r2SCAN+D4 predicts that the (0001) surface of hexagonal lanthanum(III) chloride (P6_3/m) (4.3 Å thick film) (remark: doubtful: it includes the strain energy of another functional's geometry) has a surface formation energy of 0.2 J m⁻².